Simulation summary

At the DFT (PBE) level, In2Sc2YN5 (Imm2, #44) shows a formation enthalpy of -0.93 eV atom⁻¹. At the MACE-MPA-0 (machine-learned potential) level, Al2YbLuO6 (P-3m1, #164) shows an isotropic shear modulus μ (Hill approximation) of 64.30 GPa, a modulus of elasticity (Hill average) of 169.6 GPa, a c11 of 210.1 GPa, a c12 of 113.5 GPa, a c13 of 118.9 GPa and a c33 of 297.7 GPa.